Calculated properties

* trigonal SnSeS in P3m1: HSE06 formation energy from the elements -0.4 eV/atom
* trigonal LiSiBO4 in P3121: DD-r²SCANH computed E_gap 10.3 eV